Simulation summary

compound & symmetry & case & method & remark & result \\
\hline
intermediate formed when AlH(CH$_{3}$)$_{2}$ undergoes gas-phase ligand exchange with BH$_{3}$ to yield AlH$_{2}$(CH$_{3}$) and BH$_{2}$CH$_{3}$ & - & singlet, with both the old and the new bonds & PW6B95-D3(BJ)//ωB97X-D3(BJ) & not checked against measurements & 298 K enthalpy referenced to the isolated reactants -142.3 kJ/mol \\
β-Si3N4(0001) with 6.0 NH2 and 6.0 NH per nm² & - & Si atom (in Cl4Si2; bonded to 3 Cl and Si, and to N of the surface) of the adsorbed product of the step N-H* + N-Si(SiCl3)Cl2* → (N)2Si(SiCl3)Cl* + HCl (earlier: Si2Cl6 binds at N-H and loses Cl as HCl; SiCl3 = trichlorosilyl), coverage 0.67 per nm² & HSE06 ΔSCF on r2SCAN+rVV10 geometries & not checked against measurements; the product may have lower forms & Si 2p3/2 core-level shift with respect to Si bound to 3 Cl and another Si in gaseous Si$_{2}$Cl$_{6}$ -3.12 eV \\
anatase polymorph of TiO$_{2}$ with 1 O-site vacancy and substitution of 2 Ti by B per 16 formula units & - & lowest arrangement found, stress-free, space group P-1, the ideal anatase cell's axes a ≤ b & PBEsol on r2SCAN+rVV10 geometries & not checked against measurements & average Born effective charge of Ti along the a axis 6.18 e; average Born effective charge of Ti along the b axis 5.78 e; mean Born effective charge Z*$_{cc}$ of Ti 5.43 e; average Born effective charge of B along the a axis 2.78 e; average Born effective charge of B along the b axis 3.07 e; mean Born effective charge Z*$_{cc}$ of B 2.23 e \\
gas-phase dissociation MoF5(NHtBu) → MoF5 + NHtBu & - & - & PBE0-D3(BJ)//ωB97X-D3(BJ) & not checked against measurements & bond cleavage energy at 0 K 2.10 eV \\
clean monoclinic HfO$_{2}$(001) & - & ordered monolayer of the phosphonic acid C12H11O3P (R-PO(OH)2 → RPO3H* + H*, R = biphenyl-4-yl, H* on a surface anion), 2.53 molecules per nm², 2 per cell & rev-vdW-DF2 & not checked against measurements; protons moved, so the layer isn't quite the equation's product; includes a rearrangement of the surface & grafting energy per molecule from the vapour onto the ungrafted surface (favourable when negative) -4.25 eV; ΔE$_{rxn}$ per unit area (vs uncoated surface + gas, negative if exothermic) -10.7 eV/nm² \\
the transition state of the gas-phase oxidative addition RhCl(CO)2 + H2 → RhH2Cl(CO)2 & - & singlet path, step 2 of 2 & ωB97X-D3(BJ) & - & d(H–H) of the breaking bond 1.34 Å; Mayer index for the H–H bond that undergoes scission 0.19; d(Rh–H) for the bond formed by the reaction 1.54 Å; Mayer bond order of the Rh–H bond formed in the reaction 0.80 \\
wurtzite gallium mononitride & P6$_{3}$mc & Ru incorporated on the Ga sublattice, charge +1 & r2SCAN & - & average net Bader charge of 3 nitrogen atoms at a distance of 1.9 Å from the defect centre -1.40 e; Bader charge of one N atom 2.0 Å from the defect center -1.42 e; Bader charge of one N atom 3.1 Å from the defect center -1.61 e; average net Bader charge of 10 gallium atoms at a distance of 3.2 Å from the defect centre 1.61 e \\
step with initial state CO* and final state C* + O* on Mo (111) & - & - & RPBE//rev-vdW-DF2 & not checked against measurements & reaction energy with each species adsorbed separately -0.62 eV \\
the gas-phase protolysis MoCl4 + (CH3)2NNH2 → Mo(CH3N(CH3)NH)Cl3 + HCl & - & - & ωB97M-V//ωB97X-D3(BJ) & - & quantum tunnelling correction factor at 100 °C from the Eckart model for the highest transition state 1; quantum tunnelling correction factor at 200 °C from the Eckart model for the highest transition state 1; quantum tunnelling correction factor at 300 °C from the Eckart model for the highest transition state 1; quantum tunnelling correction factor at 400 °C from the Eckart model for the highest transition state 1 \\
insertion reaction SiHCl$_{3}$ + SiH$_{2}$ → SiH$_{2}$ClSiHCl$_{2}$ in the gas phase & - & - & PW6B95-D3(BJ)//ωB97X-D3(BJ) & the same calculation in ωB97M-V missed its lab check on activation energies & ΔH‡(298 K) relative to separated reactants on the singlet surface -33.3 kJ/mol \\
dissociation of an isolated TiOBr molecule into TiO and Br⁻ upon capture of a free electron & - & - & ωB97M-V//ωB97X-D3(BJ) & not checked against measurements & thermochemical onset at 0 K 0.78 eV \\
O-deficient orthorhombic Pca2_1 ZrO$_{2}$ with uncompensated vacancies on 6.25% of the O sites & - & stress-free, Zr32O60 cell, uniform polarization reversal with oxygen crossing the cation planes, through Pbcm & PBEsol & the same calculation in r2SCAN+rVV10 missed its lab check; real films switch at far lower fields & intrinsic coercive field from the maximum slope of the switching path, forward 10.6 MV/cm; backward-switching intrinsic E$_{c}$, from the steepest gradient of the energy–polarization path 10.3 MV/cm \\
α-cristobalite SiO2(101) with 4.9 single silanols per nm² & - & band of the Si-O stretch of O bonded to Hf and Si (mixed with the bend of OH bonded to Hf and Si; one mode per cell) at the reacting site after the step O-HfCl3* + N2H4 → O-HfCl2(NHNH2)* + HCl (earlier: HfCl4 binds at O-H and loses Cl as HCl), 1.6 nm² cell & r2SCAN+rVV10 & such values missed their lab check in r2SCAN+rVV10; the product may have lower forms & harmonic wavenumber 1034 cm⁻¹ \\
C dangling bond back-bonded to three Si atoms near the SiO$_{2}$/4H-SiC(11$\bar{2}$0) interface & - & 0.8 Å into the 4H-SiC from interface 1, total charge 0, reaction: C• + H2 → C-H + H & LC-ωPBE & one path at one site in one model; the same calculation in HSE06 missed its lab check & E$_{TS}$ − E$_{IS}$ 0.42 eV; reverse reaction barrier 0.63 eV; reaction energy ΔE$_{r}$ (E$_{FS}$ − E$_{IS}$) -0.21 eV \\
Pca2₁ ZrO$_{2}$ with 6.25% Ga on cation sites, compensated by vacancies on 1.56% of O sites & - & stress-free, one quasi-random Zr30Ga2O63 cell & r2SCAN+rVV10 & - & crystallographic density 5.975 g/cm^3; effective polar phonon frequency ω$_{eff}$ 279 cm⁻¹ \\
gas-phase reaction BH2(NMe2) → BH3 + MeN=CH2 & - & - & PBE0-D3(BJ)//ωB97M-V & not checked against measurements; the saddle lies below the separated products & ΔH‡ (298 K), one step 230.5 kJ/mol \\
Pca2₁ ZrO$_{2}$ with 3.12% Ba on cation sites, compensated by vacancies on 1.56% of O sites & - & (001) film at +1% biaxial strain, one quasi-random Zr31BaO63 cell, uniform polarization reversal with the polar and spacer layers swapping roles & HSE06 on r2SCAN+rVV10 geometries & not checked against measurements; may be too low, as this method's own top may lie elsewhere & polarisation switching barrier 16.5 meV per formula unit \\
Ir & Fm-3m & N trapped at a vacancy, N next to 3 Ir, including the vacancy's formation, N taken from N2 gas & r2SCAN+rVV10 on rescaled r2SCAN geometries & not checked against measurements & solution energy without ZPE correction 3.78 eV; zero-point-corrected dissolution energy (zero-point term from r²SCAN) 3.79 eV \\
alpha-aluminum(III) oxide & - & native O interstitial, charge +2, spin 1, about C1 symmetry & r2SCAN on HSE06 geometries & a lower, rearranged state exists; the ground state is unsure & total aluminum spin population -0.01 electrons; total oxygen spin population 2.00 electrons \\
otherwise H-saturated Si(001)(2×1) & - & reaction SbH3(g) → SbH2* + H* (dissociative adsorption; SbH2 goes to the Ge atom and H to the Si atom) at the two atoms of one dimer (bare Si and bare Ge), 2.36 nm² cell & transition-state theory on rev-vdW-DF2//r2SCAN+rVV10 & r2SCAN+rVV10 missed its lab check on barriers & log10 of the reaction rate per free site in s⁻¹ from the gas at 1 Torr and 400 °C 4.5; log10 of the reaction rate per free site in s⁻¹ from the gas at 1 Torr and 600 °C 3.9; log10 of the reaction rate per free site in s⁻¹ from the gas at 1 Torr and 800 °C 3.6; log10 of the reaction rate per free site in s⁻¹ from the gas at 1 Torr and 1000 °C 3.4; log10 k$_{ads}$→TS (k in s⁻¹) at 400 °C 10.1; log10 k$_{ads}$→TS (k in s⁻¹) at 600 °C 10.5 \\
the aqueous equilibrium [Ge(C3H2O4)(OH)3(H2O)]⁻ ⇌ [Ge(C3H2O4)(OH)4]²⁻ + H⁺ & - & ligand, in any protonation state: malonate & DLPNO-CCSD(T)/CBS//B3LYP-D4 plus ωB97M-V/SMD solvation with no outer waters and a literature proton hydration energy & the same calculation in ωB97M-V/SMD missed its lab check; the method's mean absolute error on like measurements is 4.4 log units & pKa value at 25 °C 4.7 \\
Ni$_{5}$Al$_{3}$ & Cmmm & with the a axis shorter than b & PBEsol & not checked against measurements & S$_{F}$, summed over both spins 24.6 Å⁻²; ⟨v$_{F}$⟩ 4.14 ×10⁵ m/s; Fermi-level DOS per atom 0.500 states/(eV atom) \\
Co5 cluster on Cu(100) & - & lowest flat-lying form & r2SCAN+rVV10 & - & shortest Co-Co bond length in the cluster 2.33 Å; min. distance to a surface copper atom 2.39 Å; net Bader charge of the cluster 0.44 e; net Hirshfeld spin moment of the cluster 10.2 μ_B; energy to detach the cluster from the support with its shape held frozen (positive if bound) 10.91 eV \\
bare (0001) face of ruthenium & - & reaction HfCp(NMe2)3 → Hf(C5H5)(NMe2)2* + NMe2* (HfCp(NMe2)3 = (cyclopentadienyl)tris(dimethylamido)hafnium) at a full inhibitor layer of 3-hexyne (bound by hexyne → C6H9* + ½ H2; 3.2 per nm²), 1.57 nm² cell & r2SCAN+rVV10 & not checked against measurements; from a constrained structure, not a true saddle; the inhibitors move aside, over an unknown barrier & transition-state energy referenced to the reactants at infinite separation 2.76 eV; energy barrier with respect to the adsorbed state 3.62 eV; transition-state destabilization by the inhibitor (positive if raised), inhibited minus uninhibited surface at their respective best sites 5.25 eV \\